Calculated properties

the reaction Rh(EtCp)(cod)* → Rh(cod)* + (EtCp)* on Rh(211) precovered with 7.9 O per nm², 1.78 nm² cell, cod: 1,5-cyclooctadiene
functional: harmonic transition-state theory on rev-vdW-DF2
remark: this method missed its lab check on clean surfaces' barriers; any barrier to entering the layer is left out; may be too fast, as any rise to the separated fragments isn't counted
common logarithm of the reaction probability per surface collision from the gas phase at 300 °C, layer blocking not included: -1.2

reaction Ru(CH3)Cp(CO)2* → Ru(cyclo[CCHCHCHCH])(CH3)(CO)2* + H* on Ru(0001) precovered with 10.1 O per nm², cell cross-section 1.59 nm^2
functional: harmonic transition-state theory on rev-vdW-DF2
remark: this method missed its lab check on clean surfaces' barriers; any barrier to entering the layer is left out; may be too fast, as any rise to the separated fragments isn't counted
common logarithm of the reaction probability per surface collision from the gas phase at 300 °C, layer blocking not included: -4.7

H transfer from adsorbed SiH3Cl to the surface, leaving adsorbed SiH2Cl, on Si-terminated C54-TiSi2(111) already bearing 10.3 CH3 per square nanometer, cell cross-section 1.36 nm^2
functional: harmonic transition-state theory on optB88-vdW//rev-vdW-DF2
remark: the same calculation in rev-vdW-DF2 missed its lab check on clean surfaces' barriers; the layer has a lower arrangement that the search missed; the surface itself rearranges; counts from the reactant's rearranged layer; the top may be too high, as its layer is in a higher form than the reactant's; may include a further rebuilding of the surface; the barrier may be too low, as DFT didn't follow the whole path
common logarithm of the reaction probability per surface collision from the gas phase at 300 °C, layer blocking not included: -20.1

reaction Ir(EtCp)(cod)* → Ir(cyclo[C(CHCH3)CHCHCHCH])(cod)* + H* on Ir(211) precovered with 7.7 O per nm², 1.82 nm² cell, cod: 1,5-cyclooctadiene
functional: harmonic transition-state theory on RPBE//rev-vdW-DF2
remark: any barrier to entering the layer is left out; may be too fast, as any rise to the separated fragments isn't counted
common logarithm of the reaction probability per surface collision from the gas phase at 300 °C, layer blocking not included: -13.1